[HSE] La4Ni3Pt3Mn2Si8 (C2): density of states N(E) averaged over approximately E_F ± 0.4 eV = 0.346 states/eV per atom, spin polarization P close to the Fermi level = -1.50 %, maximum spin magnetic moment on a single atom = 4.137 Bohr magnetons, formation energy referenced to the P-4m2 phases of La2Ni3MnSi4 and La2Pt3MnSi4 = -3.545 meV/atom